According to PBE, gallium on the germanium site (Ga<sub>Ge</sub>) (site 1 of 2) in Ge<sub>2</sub>SiN<sub>4</sub> (Cc, monoclinic) (1/8 substitution) has a substitution energy of 0.5 eV.
At the PBE+D3(BJ) level, antimony on the copper site (Sb<sub>Cu</sub>) in CuSnO<sub>2</sub> (P4mm, tetragonal) (1/8 substitution) (remark: doubtful) shows a substitution energy of -2.4 eV.